Computed values

## Mg$_{2}$SSe (No. 166), +0.5% biaxial strain in the (0001) plane
hybrid DFT (HSE06) results
calculated E$_{g}$ (direct): 3.700 eV
total energy per atom referenced to zero strain: 0.399 meV per atom
average in-plane normal stress (+ tensile, − compressive): 0.795 GPa

## RbC$_{2}$O$_{2}$ (No. 12)
hybrid DFT (HSE06) results
calculated E$_{g}$ (direct): 4.317 eV

## tin dioxide (SnO$_{2}$) (No. 164)
DFT (LDA) results
calculated E$_{g}$ (direct): 2.026 eV
measured: SnO2 (P42/mnm): band gap = 3.5 eV (approximate)

## RbNaTe (P4/nmm)
RS-DDH results
calculated E$_{g}$ (direct): 3.314 eV

## Sc$_{4}$S$_{3}$O$_{4}$ (No. 38)
RS-DDH results
calculated E$_{g}$ (direct): 2.604 eV

## KAgF6 (R-3m)
r2SCAN+D4 results
calculated E$_{g}$ (direct): 1.921 eV

## Zn$_{5}$MgS$_{3}$Se$_{3}$ (No. 156)
CAM-B3LYP results
calculated E$_{g}$ (direct): 5.446 eV

## Cs4KCuO2Te (P4/mmm)
r2SCAN+D4 results
calculated E$_{g}$ (direct): 1.059 eV